Calculated properties

Calculations on the reaction Ti(SCH3)2* + CH3SH(g) → Ti(SCH3)3* + H* (on O) at a top Ti atom (originally bonded to 5 O) on bare rutile TiO2(110) (1.15 nm² cell) with RPBE//r2SCAN+rVV10 (remark: not checked against measurements; a state may be metastable; sensitive to the slab's thickness) yield a ΔE of ligand uptake of 0.04 eV. Calculations on the reaction Al(acnac)* + F* + Hacnac(g) → Al(acnac)2* + HF(g) (acnac = 4-iminopent-2-en-2-olate) at a top Al atom (originally bonded to 3 F and 3 O) on fluorinated α-Al2O3(0001), θ(F) = 10.2 nm⁻² (in a rebuilt form of the surface, 1.37 nm² cell) with ωB97M-V//r2SCAN+rVV10 (remark: not checked against measurements; the surface has many rebuilt forms, and lower ones may exist) yield a ΔE of ligand uptake of -0.60 eV. Calculations on the reaction Al(CH3COO)2* + F* + CH3COOH(g) → Al(CH3COO)3* + HF(g) at a top Al atom (originally bonded to 5 F) on α-AlF3(01-12) (CN = 5 site) (1.92 nm² cell) with r2SCAN+rVV10 (remark: not checked against measurements; a state may be metastable) yield a ΔE of ligand uptake of 0.66 eV. Calculations on the reaction Hf(C2H5)2* + F* + Zn(C2H5)2(g) → Hf(C2H5)3* + ZnF(C2H5)(g) at a top Hf atom (originally bonded to 6 F) on amorphous form of HfOF2 (1.39 nm² cell) with RPBE//r2SCAN+rVV10 (remark: not checked against measurements; one site of one small amorphous model) yield a ΔE of ligand uptake of 1.56 eV. Calculations on the reaction In(dmae)2* + F* + Hdmae(g) → In(dmae)3* + HF(g) (dmae = 2-dimethylaminoethoxide) at a top In atom (originally bonded to 6 F) on InF3(01-12) (1.17 nm² cell) with rev-vdW-DF2//r2SCAN+rVV10 (remark: not checked against measurements; crowded by its periodic images) yield a ΔE of ligand uptake of 0.34 eV. With RPBE//r2SCAN+rVV10, we obtain for the reaction Hf(tfac)3* + F* + Htfac(g) → Hf(tfac)4* + HF(g) (tfac = trifluoroacetylacetonate) at a top Hf atom (originally bonded to 6 F; already out on the surface, 6.3 Å from its lattice site) on fluorinated monoclinic HfO2(-111), with 18.3 F per nm² (in a rebuilt form of the surface, 1.31 nm² cell) (remark: not checked against measurements; a state may be metastable; crowded by its periodic images; includes a rearrangement of the surface; the surface has many rebuilt forms, and lower ones may exist; the surface is metastable, as it has a lower form) a ΔE of ligand uptake of 1.35 eV. With r2SCAN+rVV10, we obtain for the reaction Si(Me2amd)* + H(Me2amd)(g) → Si(Me2amd)2* + H* (on O) (Me2amd = N,N'-dimethylacetamidinate) at a top Si atom (originally bonded to 4 O) on amorphous SiO2 bearing 1.4 free OH groups per nm² (1.45 nm² cell) (remark: not checked against measurements; a state may be metastable; another Si also takes a fifth neighbour, which the equation doesn't show; one patch of a glass that a learned potential made; the site is in a strained three-membered ring; the surface is metastable, as it has a lower form) a ΔE of ligand uptake of -0.10 eV. With ωB97M-V//r2SCAN+rVV10, we obtain for the reaction Zr* + F* + H2(g) → ZrH* + HF(g) at a top Zr atom (originally bonded to 6 F) on β-ZrF4(-111) (1.80 nm² cell) (remark: not checked against measurements) a ΔE of ligand uptake of 2.31 eV.